Calculated properties

crystal & space group & system & functional & remark & result \\
\hline
Ca3Cu2Al7 & R-3m & r2SCAN structure & r2SCAN + Boltzmann transport with a constant relaxation time & this method missed its lab check on Hall coefficients for a constant mean free path & ordinary weak-field Hall coefficient at 295 K (negative if electron-like) (field along a) 0.570 ×10⁻¹⁰ m³/C; ordinary weak-field Hall coefficient at 295 K (negative if electron-like) (field along c) 2.41 ×10⁻¹⁰ m³/C; ordinary weak-field Hall coefficient at 295 K (negative if electron-like) (averaged over directions) 1.18 ×10⁻¹⁰ m³/C \\
gaseous SiH2(SH) & - & name: dihydrido(sulfanyl)silicon & ωB97M-V//ωB97X-D3(BJ) & - & change in the cation's energy on relaxing from the neutral's geometry -0.92 eV; change in the anion's energy on relaxing from the neutral's geometry -0.75 eV \\
initially bare Si(100), with buckled dimers (p(2×2)), after adsorbing 5.1 F per nm² & - & 1.18 nm² cell & HSE06//r2SCAN+rVV10 & r2SCAN+rVV10 missed its lab check on level shifts & highest occupied level of the slab (relative to vacuum) -6.58 eV; lowest unoccupied level of the slab (relative to vacuum) -5.22 eV \\
gaseous TaH2Cl2⁻ & - & triplet, anion of: dichlorodihydridotantalum & ωB97X-D3(BJ) & - & zero-point energy 0.341 eV; lowest harmonic wavenumber 64 cm-1; highest harmonic wavenumber 1735 cm-1 \\
amorphous SiO2 with 4.1 OH per nm² & - & reaction O-H* + Hf(NMe2)4 → O-Hf(NMe2)3* + HNMe2 (Hf(NMe2)4 = tetrakis(dimethylamido)hafnium) at a full inhibitor layer of bis(dimethylamino)dimethylsilane (bound by SiMe2(NMe2)2 + H* → SiC4H12N* + C2H7N; 2.1 per nm²), less one molecule per cell,, 1.45 nm² cell & r2SCAN+rVV10 & not checked against measurements; one patch of a glass that a learned potential made; the reference layer relaxed to a lower form; the slab has a lower form & reaction energy (from the separated reactants to the adsorbed products) -1.92 eV; reaction energy (from the separated reactants to the separated products) -1.25 eV \\
a-InGaZnO (In:Ga:Zn = 4:2:3) & - & 12 non-hydroxyl O atoms (those within 4 Å of the defect) at interstitial H (charge +1; as a hydroxyl; nearest metals Zn at 2.3 Å, In at 2.6 Å, In at 2.6 Å, Zn at 2.6 Å and In at 3.0 Å) & r2SCAN & not checked against measurements; a learned potential made the glass; the structure isn't a minimum in HSE06; includes a lasting rearrangement of the glass; without the cell's charged background, about 0.2 eV higher per unit of positive charge & mean initial-state O 1s binding-energy shift (relative to the same atoms without the defect) -0.03 eV \\
amorphous Al2O3 with 7.2 OH per nm² & - & C atom (bonded to 2 H, and to O and Al of the surface) of intact adsorbed CH2, coverage 0.90 per nm² & r2SCAN on r2SCAN+rVV10 geometries & one small patch, and a learned potential made the glass; the surface is metastable, as it has a lower form; at best metastable, as a reacted form is lower; a bond of the surface opens & Bader charge of C (ground state) -0.17 e; Bader charge of C (with the core hole, counting its charge) -0.77 e; adsorbate's gain of Bader electrons with the core hole (which overstates the charge transfer) 0.62 \\
dititanium nitride (Ti₂N) & P4₂/mnm & Ge in solid solution, rich limits from the elemental reference phases or the onset of spontaneous vacancy formation, neglecting secondary compound phases & optB86b-vdW on r2SCAN geometries & not checked against measurements; a lower, disordered structure isn't counted; this route is in doubt & equilibrium activation energy of diffusion as an interstitial, from its most stable site (Ti-rich) 1.74 eV; equilibrium activation energy of diffusion as an interstitial, from its most stable site (N-rich) 2.16 eV \\
the reaction Ru(cod)(CO)2* → Ru(CO)2* + cod* on Ru(0001) & - & cod: 1,5-cyclooctadiene & optB88-vdW//rev-vdW-DF2 & the same calculation in rev-vdW-DF2 missed its lab check; a much lower path may exist; DFT didn't follow the whole path; the saddle is mainly another motion than the bond's breaking & activation barrier from the adsorbed reactant 1.85 eV \\
rupture of the Si–N linkage upon HF₂⁻ attack on Si(OH)F₂–NHSiH₃ (a molecular model of silicon nitride) in aqueous media & - & 3 extra explicit H2O, [etchant] = 1 M, associative pathway & DLPNO-CCSD(T)/CBS//B3LYP-D4 plus ωB97M-V/SMD solvation & this method missed its lab check; the change with temperature is unreliable; ωB97M-V's Si-N barriers are far below those from measured etch rates & log10 of the Eyring rate per bond in s⁻¹ (80 °C, 1 mol/L of etchant) 7.6 \\
wurtzite gallium mononitride & - & vacancy-vacancy pair (V_Ga–V_N), charge +1, spin 1/2, about C1 symmetry, nucleus: Ga with 4 N at 1.93 to 1.95 Å, 1.93 Å from the atom with the most spin & r2SCAN on HSE06 geometries & - & quadrupole coupling eQVzz/h of ⁶⁹Ga 7.54 MHz; net spin on the atom (in its Voronoi cell) -0.003 electrons \\
a-Si₄O₅N₂ & - & one CH4 molecule, transition state at the bottleneck of one cell, in a ring of 6 Si, 1 N and 5 O atoms, centered 2.07 Å from the nearest atom of the unperturbed glass, shortest contact H–O 1.82 Å & r2SCAN+rVV10 & a learned potential made the glass & harmonic wavenumber of the guest with the glass held still (13th highest mode) 480 cm-1; harmonic wavenumber of the guest with the glass held still (14th highest mode) 310 cm-1 \\